Calculated properties

| Crystal | Space group | Method | Cell volume per atom [A^3/atom] |
|---|---|---|---|
| FeCuAl | P4/nmm | PET-OMat-S (machine-learned potential) | 12.3 |